When CaPd2GeSi in P4/nmm is calculated with optB88-vdW, the density of states within about 0.4 eV of the Fermi level is 0.508 states/eV per atom. When the point defect $\mathrm{Te_{Ag}}^{0}$ (site 1 of 3) in monoclinic BiAg$_{5}$Te$_{6}$ in C2/m, No. 12 (cell size N$_{atoms}$ = 36) is calculated with r²SCAN+SOC, the density of states within about 0.4 eV of the Fermi level is 0.494 states/eV per atom. When the point defect $\mathrm{Na_{V}}$ in L12 Rh$_{3}$V (substitution level 1/8) is calculated with hybrid DFT (HSE06), the density of states within about 0.4 eV of the Fermi level is 0.500 states/eV per atom. When the point defect $\mathrm{Va_{Ti}}^{0}$ in trigonal Ti$_{2}$N in P$\bar{3}$m1, No. 164 (cell size N$_{atoms}$ = 27) is calculated with DFT (r2SCAN), the density of states within about 0.4 eV of the Fermi level is 0.729 states/eV per atom. We ran DFT (r2SCAN) on the point defect $\mathrm{Va_{Al}}^{0}$ (11-fold site) in orthorhombic Al$_{8}$Co$_{2}$Fe in Immm, No. 71 (cell size N$_{atoms}$ = 33) (remark: not the ground state) and found that its density of states within about 0.4 eV of the Fermi level is 0.283 states/eV per atom, its spin polarisation near the Fermi level is 5.59 %, its net spin moment of the cell is 3.858 μB and its largest spin moment on one atom is 2.033 μB. We ran HSE06+D3(BJ) on As substituting for Te (site 3 of 4) in Mo3VS4Te4 in Pm (1 in 8) (remark: doubtful: the cell isn't fully relaxed) and found that its density of states within about 0.4 eV of the Fermi level is 0.314 states/eV per atom. We ran SOGGA on monoclinic Sn$_{2}$Ge$_{3}$ in C2, No. 5 and found that its density of states within about 0.4 eV of the Fermi level is 0.065 states/eV per atom. When the point defect $\mathrm{Va_{W}}^{0}$ in rhombohedral WZnF$_{6}$ in R$\bar{3}$, No. 148 (cell size N$_{atoms}$ = 32) is calculated with r²SCAN+SOC, the density of states within about 0.4 eV of the Fermi level is 0.457 states/eV per atom.